Calculated properties

Formula, Symmetry, Method, Result
La5Ga3, I4/mcm, r2SCAN, number of electrons in occupied 4p states per Ga atom 2.2; occupied Ga 4p band center relative to the Fermi level -1.30 eV
Hf4MnBi2, I4/mcm, r2SCAN, number of electrons in occupied 5d states per Hf atom 3.1; occupied Hf 5d band center relative to the Fermi level -2.08 eV; number of electrons in occupied 3d states per Mn atom 5.8; occupied Mn 3d band center relative to the Fermi level -2.35 eV; number of electrons in occupied 6s states per Bi atom 1.7; occupied Bi 6s band center relative to the Fermi level -11.36 eV
C3H11Br3InNSi, P21/c, r²SCAN+rVV10, number of electrons in occupied 4p states per Br atom 5.4; Br 4p-band center vs. VBM (occupied states) -0.89 eV
CuAu2F8, P21/c, r²SCAN+U, number of electrons in occupied 3d states per Cu atom 9.1; Cu 3d-band center vs. VBM (occupied states) -3.11 eV; number of electrons in occupied 5d states per Au atom 8.6; Au 5d-band center vs. VBM (occupied states) -2.68 eV; number of electrons in occupied 2p states per F atom 5.6; F 2p-band center vs. VBM (occupied states) -3.11 eV
ZrCo2Zn20, Fd-3m, r2SCAN, number of electrons in occupied 4d states per Zr atom 4.1; occupied Zr 4d band center relative to the Fermi level -1.93 eV; number of electrons in occupied 3d states per Co atom 8.3; occupied Co 3d band center relative to the Fermi level -1.65 eV; number of electrons in occupied 3d states per Zn atom 10; occupied Zn 3d band center relative to the Fermi level -7.69 eV
LaAu4Zn2Al, R-3m, r2SCAN, number of electrons in occupied 3d states per Zn atom 10; occupied Zn 3d band center relative to the Fermi level -7.62 eV; number of electrons in occupied 3p states per Al atom 2.7; occupied Al 3p band center relative to the Fermi level -4.53 eV
Gd2(C3H2O6)3·6H2O, R32, r²SCAN+rVV10, number of electrons in occupied 2p states per C atom 1.8; C 2p-band center vs. VBM (occupied states) -6.09 eV; number of electrons in occupied 2p states per O atom 4.7; O 2p-band center vs. VBM (occupied states) -3.58 eV
Zn17Al2, R-3m, r2SCAN, number of electrons in occupied 3d states per Zn atom 10; occupied Zn 3d band center relative to the Fermi level -7.99 eV; number of electrons in occupied 3p states per Al atom 3.1; occupied Al 3p band center relative to the Fermi level -3.97 eV
Ti4Ga2CO, P-3m1, r2SCAN, number of electrons in occupied 3d states per Ti atom 2.8; occupied Ti 3d band center relative to the Fermi level -2.28 eV; number of electrons in occupied 4s states per Ga atom 1.2; occupied Ga 4s band center relative to the Fermi level -6.24 eV; number of electrons in occupied 4p states per Ga atom 2.3; occupied Ga 4p band center relative to the Fermi level -2.91 eV
TlLa2InO6, P21/c, r2SCAN, number of electrons in occupied 6s states per Tl atom 0.7; Tl 6s-band center vs. VBM (occupied states) -5.49 eV; number of electrons in occupied 6p states per Tl atom 0.7; Tl 6p-band center vs. VBM (occupied states) -2.69 eV; number of electrons in occupied 5d states per La atom 1.1; La 5d-band center vs. VBM (occupied states) -2.31 eV
Ca4Y3S8, C2/m, r2SCAN, number of electrons in occupied 4d states per Y atom 1.9; number of electrons in occupied 3p states per S atom 5.1; occupied S 3p band center relative to the Fermi level -4.08 eV
Y3Ga4Ge2, P-62m, r2SCAN, number of electrons in occupied 4s states per Ge atom 1.3; occupied Ge 4s band center relative to the Fermi level -9.05 eV; number of electrons in occupied 4p states per Ge atom 2.9; occupied Ge 4p band center relative to the Fermi level -3.11 eV